DFT results

crystal & symmetry & system & method & remark & adsorption energy per N atom (against ½ N2, negative if bound, without zero-point energy) [eV] \\
\hline
Al$_2$Cu & I4/mcm & isolated 0.75 nm thick (101) slab, 12-atomic-layer slab, Al-terminated on both sides, unrelaxed spacing of 0.34 Å to the subsurface Cu layer, ordered N adlayer of 4.3 atoms/nm² on the top surface & r2SCAN & not checked against measurements; partly reconstructed from the ideal cut & -0.84 \\
MoSi$_2$ & I4/mmm & isolated 0.59 nm thick (101) slab, 6-atomic-layer slab, Si-terminated on both sides, unrelaxed spacing of 0.99 Å to the subsurface Mo layer, ordered N adlayer of 7.4 atoms/nm² on the top surface & r2SCAN & not checked against measurements; partly reconstructed from the ideal cut; magnetic here, unlike the bulk, perhaps spuriously & -0.70 \\
AsNb & I4$_1$md & isolated 2.95 nm thick (001) slab, non-symmetric slab, 20 layers of atoms, niobium-terminated upper face decorated with ordered nitrogen adatoms at an areal density of 8.3 nm⁻² & PBEsol on rescaled r2SCAN geometries & not checked against measurements & -0.85 \\